{"formula": "cubic GaAs", "case": "As-on-Ga antisite paired with a H interstitial, charge -1, atom: As with 3 Ga at 2.41 Å and 1 As at 2.96 Å, 3.0 Å from the defect", "xc": "HSE06 ΔSCF on r2SCAN geometries", "remark": "such values missed their lab check; one k-point can split like atoms by about 0.3 eV", "ΔBE(As 3d) vs. defect-free bulk [eV]": -0.92}
{"formula": "diamond cubic Si", "sg": "Fd-3m", "case": "substitutional Al dopant paired with a substitutional As dopant, charge 0, atom: As with 3 Si at 2.40 Å and 1 Al at 2.48 Å, part of the defect", "xc": "PBEsol ΔSCF on r2SCAN geometries", "remark": "such values missed their lab check; one k-point can split like atoms by about 0.3 eV", "As 3d core-level binding energy shift relative to substitutional As on the Si site in charge state +1 [eV]": -0.63}
{"formula": "cubic BAs", "sg": "F-43m", "case": "Ti substitutional on B, charge +1, atom: As with 4 B at 2.07 to 2.10 Å and 1 Ti at 3.19 Å, 3.2 Å from the defect", "xc": "r2SCAN ΔSCF", "remark": "such values missed their lab check", "ΔBE(As 3d) vs. defect-free bulk [eV]": 0.56, "initial-state contribution to the As 3d core-level shift relative to the perfect crystal [eV]": 0.62, "final-state contribution to the As 3d core-level shift relative to the perfect crystal [eV]": -0.06}
{"formula": "Al2O3 on cation-terminated In0.5Ga0.5As(001)", "case": "As atom (bonded to 2 Ga at 2.52 to 2.58 Å and 2 In at 2.59 to 2.63 Å; 2.0 Å into the In0.5Ga0.5As from the interface) in a stack", "xc": "r2SCAN ΔSCF on HSE06 geometries", "remark": "atoms' shifts narrowly missed their lab check; one small model of the interface; the alloy is an ordered stand-in", "ΔEB(As 3d) referenced to the average line position inside the In0.5Ga0.5As [eV]": 0.15}